PBEsol predicts that the band of the symmetric N-C stretch of CH2 bonded to C and N (mixed with the N-Si stretch of SiH2 bonded to N and O; rock of CH3 bonded to C; the lower in wavenumber of 2 such; one mode per cell) at the reacting site before the step O-SiH2(NEt2)* + H2O → O-SiH2(OH)* + HNEt2 (earlier: SiH2(NEt2)2 binds at O-H and loses NEt2 as HNEt2) on amorphous InGaZnO4 with a surface OH density of 6.9 nm⁻² (1.2 nm² per periodic cell) (remark: one small patch, and a learned potential made the glass) has an average length of the bonds undergoing the stretching vibration of 1.470 Å. r2SCAN+rVV10 gives a free-standing (010) film of 6 cation layers cut from polar orthorhombic (Pca21) HfO2 (polar axis c, with 2 HF taken up on each face per 26 Å² cell) (remark: not checked against measurements) a surface excess stress parallel to the cell edge of length 5.04 Å (positive values indicate tension) of -1.14 N/m and a diagonal component of the surface stress tensor perpendicular to the 5.04 Å lattice vector (tension taken as positive) of -0.21 N/m. binary-encounter-Bethe (BEB) theory on G0W0 levels//ωB97X-D3(BJ) gives gaseous Mo(CO)(NO) (name: carbonyl(nitrosyl)molybdenum) (remark: not checked against measurements; a ground state's spin is unsure) an ionization rate constant K_iz for Maxwellian electrons at T_e = 2 eV of 1.3e-15 m³/s, an ionization rate constant K_iz for Maxwellian electrons at T_e = 3 eV of 6.5e-15 m³/s, an ionization rate constant K_iz for Maxwellian electrons at T_e = 5 eV of 2.9e-14 m³/s and an ionization rate constant K_iz for Maxwellian electrons at T_e = 10 eV of 1.1e-13 m³/s. LAK on r2SCAN geometries predicts that an O atom (bonded to 3 Ga; 2.76 Å from the defect) at an O vacancy holding one H (charge -1; as H on metal; the missing O was bonded to 3 Ga; nearest metals Ga at 1.5 Å, Ga at 1.7 Å, Ga at 2.1 Å, Zn at 3.6 Å and Ga at 3.6 Å) in amorphous ternary oxide containing gallium and zinc in a mole ratio of 2 to 1 (remark: such values missed their lab check; a learned potential made the glass; metals trap two of the electrons) has a ¹⁷O QCC (C_Q) of 5.40 MHz.